crystal & symmetry & case & functional & calculated smallest direct gap [eV] \\
\hline
NaK$_{2}$SbO$_{4}$(100) surface & I-4 & 15.3 Å slab & DFT-HSE06 & 4.178 \\
Na$_{4}$OI$_{2}$(100) surface & I4/mmm & 4.6 Å slab & HISS & 3.956 \\